First-principles data

Task: estimate the r2SCAN+rVV10//rev-vdW-DF2 result for isomerization of the cyclic adsorbate cyclo[C(CHC)CHCHCHCH]* to ring-opened CHCHCHC(CH)CHC* on Rh(111) (remark: not checked against measurements; the slab's lower magnetic state isn't used).
Answer: reaction energy (each species adsorbed separately) 0.51 eV

Task: estimate the RPBE ΔSCF on r2SCAN+rVV10 geometries result for a surface Ru atom (bonded to 6 Al and 4 Ru, and to C and O of the adsorbate; 0.1 Å above the adsorbate-free surface's top heavy atom) beside intact adsorbed CF3COOH on clean (110) surface of RuAl (coverage 1.00 per nm²) (remark: its lab check passed, but had no case like this).
Answer: core-level Ru 3d5/2 binding-energy shift (relative to the substrate's own line) 0.50 eV